DFT results

The (S_N + V_N) complex in BN (space group F-43m) (charge +1, spin 1/2, about Cs symmetry, nucleus: N with 4 B at 1.55 to 1.58 Å, 3.14 Å from the atom with the most spin, mean of 2 alike) was studied in r2SCAN on HSE06 geometries (remark: a lower, rearranged state exists; the sign means little, as η is near 1), where its quadrupole coupling eQVzz/h of ¹⁴N equals 0.66 MHz.